formula; symmetry; method; remark; highest Γ-point phonon frequency [1/cm]
tetragonal HgZn2PBi; P4mm; LDA; without LO-TO splitting; 274